r2SCAN+rVV10 predicts that a neutral Sn vacancy (site 1 of 4) in La3Co2Sn7 (P2/m) (24-atom cell) has a density of electronic states g(E) within roughly 0.4 eV on either side of the Fermi level of 0.616 states/eV per atom.
GGA-PBEsol gives a substitutional Ta impurity at the Cu site in L21 TiCu2Al (sublattice concentration 1/16) a density of electronic states g(E) within roughly 0.4 eV on either side of the Fermi level of 0.504 states/eV per atom.
HISS gives Ba2CaAu (P4/mmm) a density of electronic states g(E) within roughly 0.4 eV on either side of the Fermi level of 0.852 states/eV per atom.
GGA-PBEsol predicts that a substitutional W impurity at the Li site in LiZr3 (I4/mmm) (sublattice concentration 1/8) has a density of electronic states g(E) within roughly 0.4 eV on either side of the Fermi level of 1.068 states/eV per atom.